- CeIrAl (Pnma): r²SCAN occupation n_3p per Al atom 1.9, normalized first moment of the occupied Al 3p projected density of states about E<sub>F</sub> -3.00 eV